At the HSE06 ΔSCF on r2SCAN geometries level, a N–N defect pair (N_i–N_i) in gallium(III) nitride (charge +2, atom: Ga with 5 N at 1.85 to 2.39 Å and 2 Ga at 2.68 Å, 1.9 Å from the defect) (remark: such values missed their lab check, which had only other elements) shows a core-level Ga 2p binding-energy shift (relative to the perfect crystal) of 1.43 eV. At the r2SCAN ΔSCF level, a Ga atom (with a share of the trapped electrons; neighbours O at 1.86, 1.91 and 1.97 Å; nearest metal Ga at 2.44 Å; 1.61 Å from the defect) at an O vacancy holding one H (charge -1; as H on metal; the missing O was bonded to 3 Ga; nearest metals Ga at 1.5 Å, Ga at 1.6 Å, Ga at 2.1 Å, Ga at 2.7 Å and Ga at 3.4 Å) in amorphous phase of In-Ga-Zn-O with 1:4:1 cation stoichiometry (remark: not checked against measurements; a learned potential made the glass; metals trap two of the electrons, and in HSE06 such forms are almost never as stable as charge +1; without the cell's charged background, about 0.2 eV higher per unit of positive charge) shows a core-level Ga 2p binding-energy shift (relative to its element's mean in the defect-free film) of -1.01 eV.